With DFT-PBE, we obtain for S₃SeTeZn₅ (1 0 0) (Imm2) (8.0-Å-thick slab) a calculated energy band gap of 1.41 eV.
With DFT-r2SCAN, we obtain for BaNbO₆SrTi (Pmmm) a calculated energy band gap of 0.00 eV.
With r2SCAN+SOC, we obtain for C₂NNbZr₂ (10-10) (P-3m1) (8.4-Å-thick slab) a calculated energy band gap of 0.00 eV.
With DFT-PBEsol, we obtain for HfO₂ (Pbca) a calculated energy band gap of 3.93 eV. In experiments on HfO2 (phase not stated), the band gap is 5.68 eV.